DFT results

HSE06 gives ZrNi2Si2 in I4/mmm (+2.4% biaxial strain parallel to (001)) a calculated bandgap energy of 0.00 eV.

MACE-MPA-0 (machine-learned potential) gives LaPdSi in P-6m2 a VRH shear modulus G of 25.66 GPa, a VRH Young's modulus of 68.90 GPa, a C11 of 125.3 GPa, a C12 of 77.23 GPa, a C13 of 54.56 GPa and a C33 of 74.00 GPa.

PBEsol predicts that Ba2Lu2O5 in P4/mmm (under 4 GPa pressure) has a calculated bandgap energy of 1.92 eV.

PBEsol gives Rh3Pd3Zn3In2Ga in Cmm2 an E_f of -0.51 eV/atom.

HSE06 gives Cs2AgCl7 in I4/mmm (+0.8% uniaxial strain parallel to [001]) a calculated bandgap energy of 1.81 eV.

HSE06 predicts that SrPb4Se2S3 in Immm has a calculated bandgap energy of 1.42 eV.

PBEsol predicts that potassium hexafluorotantalate in R-3 (using the TlTaF6 cell parameters) has a frequency of the lowest Γ-point optical mode (negative values denote imaginary frequencies) of 44.61 1/cm, a mean clamped-ion dielectric constant of 1.660, a directionally averaged long-wavelength refractive index of 1.288 and a signed birefringence (n_ε − n_ω) of 0.000.

PET-MAD-S 1.6 (machine-learned potential) predicts that Ca2ZnNSb in P4/mmm has a B_0 of 66 GPa.